Simulation summary

formula; symmetry; functional; result
AuBrCl2; No. 12; rev-vdW-DF2; theoretical density 5.03 g/cm³
antimony oxybromide; No. 15; r2SCAN+D4; mean atomic volume 24 Å³ per atom